Calculations on Mn2PdNi6 (C2/m, monoclinic) with SevenNet-0 (machine-learned potential) yield a Voigt–Reuss–Hill shear modulus of 48.22 GPa, an E_Hill of 131.0 GPa, a Poisson's ratio (Hill) of 0.358, a longitudinal acoustic velocity (polycrystalline average) of 4.952 km s⁻¹, a speed of sound (shear waves, polycrystal) of 2.328 km s⁻¹ and a θ_D from elastic constants of 342.8 K.

Calculations on C6H6N2OTe2 (P21, monoclinic) with rVV10 yield a Voigt–Reuss–Hill shear modulus of 4.77 GPa, an E_Hill of 13.07 GPa and a Poisson's ratio (Hill) of 0.370.

With SevenNet-l3i5 (machine-learned potential), we obtain for TiMo7 (Cmmm) a Voigt–Reuss–Hill shear modulus of 36.30 GPa, an E_Hill of 103.7 GPa, a Poisson's ratio (Hill) of 0.429, a longitudinal acoustic velocity (polycrystalline average) of 5.569 km s⁻¹, a speed of sound (shear waves, polycrystal) of 1.969 km s⁻¹ and a θ_D from elastic constants of 264.7 K.

With PET-OMAD-S+D3(BJ) (machine-learned potential), we obtain for Ga8TeSe4S3 (P3m1, trigonal) a Voigt–Reuss–Hill shear modulus of 19.70 GPa, an E_Hill of 50.03 GPa, a C11 of 95.19 GPa, a C12 of 30.00 GPa, a C13 of 17.75 GPa and a C33 of 39.37 GPa.

Calculations on Y2Mo2C3 (C2/m, monoclinic) with PET-MAD-S 1.6 (machine-learned potential) yield a Voigt–Reuss–Hill shear modulus of 68.06 GPa, an E_Hill of 170.9 GPa, a Poisson's ratio (Hill) of 0.256, a longitudinal acoustic velocity (polycrystalline average) of 5.696 km s⁻¹, a speed of sound (shear waves, polycrystal) of 3.263 km s⁻¹ and a θ_D from elastic constants of 437.0 K.

Calculations on GeSi8C (R3m, rhombohedral) with PET-MAD-S 1.6 (machine-learned potential) yield a Voigt–Reuss–Hill shear modulus of 58.95 GPa, an E_Hill of 146.9 GPa, a C11 of 168.3 GPa, a C12 of 57.78 GPa, a C13 of 49.43 GPa and a C33 of 223.6 GPa.

Calculations on Co2Cu3Fe3 (Pm, monoclinic) with PET-OMat-S (machine-learned potential) yield a Voigt–Reuss–Hill shear modulus of 53.64 GPa, an E_Hill of 144.7 GPa, a Poisson's ratio (Hill) of 0.349, a longitudinal acoustic velocity (polycrystalline average) of 5.200 km s⁻¹, a speed of sound (shear waves, polycrystal) of 2.503 km s⁻¹ and a θ_D from elastic constants of 370.7 K.

Calculations on ordered Hf0.75Ti0.25P (P-3m1, trigonal) with PET-OMAD-S (machine-learned potential) yield a Voigt–Reuss–Hill shear modulus of 78.51 GPa, an E_Hill of 199.8 GPa, a maximum phonon frequency at Γ (simulation cell) of 406.6 cm-1, a relative energy vs. P3m1 ordering of 3.873 meV/atom, a Poisson's ratio (Hill) of 0.273 and a longitudinal acoustic velocity (polycrystalline average) of 5.379 km s⁻¹.